Simulation summary

Crystal & System & Functional & Remark & Result \\
\hline
dimerized Si(100)-(2×1) with one terminal Si-F bond per dimer atom & etch step (*Si)2(*SiF)SiF + HF(g) → (*Si)(*SiF)SiF2 + *SiH (HF breaking the Si-Si back bond; biaxially strained by -2%), 1.14 nm² cell & HSE06-D3(BJ)//r²SCAN+rVV10 with a ωB97M-V cluster correction & not checked against measurements & pre-reaction adsorption energy (negative = favorable) -0.34 eV; E(product) − E(separated reactants) -0.69 eV \\
amorphous InGaZnO_x (In/Ga/Zn molar ratio 4/1/1) & O atom (bonded to 4 In; 2.94 Å from the defect) at an O vacancy holding one H (charge +1; as H on metal; the missing O was bonded to 2 In and 1 Ga; nearest metals In at 2.0 Å, In at 2.2 Å, Ga at 2.9 Å, In at 3.3 Å and In at 3.9 Å) & HSE06 on r²SCAN geometries & such values missed their lab check; a learned potential made the glass; includes a lasting rearrangement of the glass & C_Q (e²qQ/h) of ¹⁷O -2.09 MHz \\
Ru monomer on W(110) with a quarter of the first-layer atoms replaced by Mg & - & transition-state theory on PBEsol with r²SCAN+rVV10's prefactor & not checked against measurements; the added element's arrangement is assumed & per-path rate constant for hopping in the lowest-barrier direction at 25 °C 8.2e-24 s⁻¹; per-path rate constant for hopping in the lowest-barrier direction at 100 °C 1.2e-16 s⁻¹; per-path rate constant for hopping in the lowest-barrier direction at 250 °C 1.8e-08 s⁻¹; per-path rate constant for hopping in the lowest-barrier direction at 400 °C 0.00061 s⁻¹ \\
CHNH(a) → CH(a) + NH(a) at the Si-terminated NbSi₂(101̄2) surface & - & harmonic transition-state theory on rev-vdW-DF2 & this method missed its lab check on barriers & 200 °C forward rate constant, log10(k/s⁻¹) 7.2; 300 °C forward rate constant, log10(k/s⁻¹) 8.3; 400 °C forward rate constant, log10(k/s⁻¹) 9.1 \\
gaseous Ni(CO)3(py)⁻ & doublet, anion of: tricarbonyl(pyridine)nickel & ωB97X-D3(BJ) & - & max. bond angle C-Ni-N 108 ° \\
loss of one H atom from adsorbed Ni(CH₂CHCH₂)₂ to the surface, forming Ni(CH₂CHCH₂)(CH₂CHCH)* and H*, on Si-terminated NiSi₂(111) & - & optB88-vdW//rev-vdW-DF2 & this method puts whole depositions too far uphill & reaction energy at infinite separation of the adsorbed species 0.17 eV \\
an adatom of Au on free-standing monolayer 2H-MoSe2 & - & dielectric-dependent range-separated hybrid r²SCAN & such values missed their lab check & (+/0) CTL above the VBM 0.56 eV; donor ionization energy (+/0) 1.87 eV; Fermi-level position of the +1/0 charge-state transition, with the vacuum level as zero -5.42 eV; acceptor ionization energy (0/-) 1.87 eV; (0/-) CTL below the CBM 0.57 eV; Fermi-level position of the 0/-1 charge-state transition, with the vacuum level as zero -4.12 eV \\
layered hexagonal (held flat) AlN with Lu on 50% of the cation sites & stress-free, one quasi-random Al24Lu24N48 cell & r²SCAN+rVV10 & - & mean Bader charge on Al atoms 2.49 e; mean Bader charge on Lu atoms 1.93 e; mean Bader charge on N atoms -2.21 e \\
*SiHF₃ → *SiHF₂ + *F over Rh(111) & - & RPBE//rev-vdW-DF2 & not checked against measurements & reaction energy at infinite separation of the adsorbed species 1.06 eV \\
reactant complex of the gas-phase ligand exchange Pt(MeCp)(CH3)3 + Al(CH3)2Cl → Pt(MeCp)(CH3)2Cl + Al(CH3)3 & singlet & ωB97M-V//ωB97X-D3(BJ) & not checked against measurements & relative enthalpy ΔH at 298 K (isolated reactants taken as zero) -25.6 kJ/mol \\
amorphous InGaO_x (In/Ga = 1/5) & H atom (neighbours Ga at 1.61 Å (which has 4 O), Ga at 1.75 Å (4 O); nearest O at 2.38 and 2.44 Å) at an O vacancy holding one H (charge 0; as H on metal; the missing O was bonded to 3 Ga; nearest metals Ga at 1.6 Å, Ga at 1.9 Å, Ga at 2.3 Å, Ga at 3.4 Å and Ga at 3.6 Å) & r²SCAN & a learned potential made the glass; this form is never the stable one in HSE06 & spin-up minus spin-down s-electron count in the atomic PAW sphere 0.003 electrons \\
amorphous GaZnO_x (Ga/Zn = 1/5) & Zn atom (bonded to 4 O at 1.92 to 2.15 Å), defect-free, quenched sample 1 & HSE06 on r²SCAN geometries & such values missed their lab check; a learned potential made the glass & ⁶⁷Zn NMR quadrupolar coupling parameter C_Q 21.7 MHz \\
Mo(110)-(2×1)-O (θ = 1/2, 3-fold hollow sites) & C atom (bonded to 3 H and O; C-O 1.40 Å; one of 2 alike) of intact adsorbed Hf(OMe)4, coverage 0.89 per nm² & r²SCAN ΔSCF on r²SCAN+rVV10 geometries & its lab check passed, but had no case like this; the hole is probably overscreened in this small cell & C 1s binding energy (referenced to the Fermi level, calibrated to one measured line) 286.43 eV \\
elementary step *SiF → *F + *Si on Ru(0001) & - & RPBE//rev-vdW-DF2 & not checked against measurements & reaction energy at infinite separation of the adsorbed species 1.46 eV \\
adsorbed atomic cobalt on Co/Si-terminated CoSi₂(110) & 1.21 nm² cell & rev-vdW-DF2 & the surface itself rearranges; lies above a mixture of thinner and denser layers in rev-vdW-DF2 & work function for an areal density of 9.9 adsorbates per nm² 4.63 eV; average Bader charge per adsorbate at a coverage of 9.9 nm⁻² -0.25 e; work function for an areal density of 14.8 adsorbates per nm² 4.80 eV; average Bader charge per adsorbate at a coverage of 14.8 nm⁻² -0.17 e \\
dehydrated amorphous SiO₂ surface exposing strained silicon atoms and bearing 1.4 free OH groups per square nanometer & C atom (in C2H4; bonded to 2 H and C, and to O of the surface) of reacted C2H4 (inserted into a surface Si-O bond), coverage 0.69 per nm² & r²SCAN ΔSCF on r²SCAN+rVV10 geometries & its lab check passed, but had no case like this; one small patch, and a learned potential made the glass; the surface is metastable, as it has a lower form; other products may be lower & EB(C 1s) (adsorbate-free surface E_vac = 0, calibrated to one experimental line) 292.40 eV \\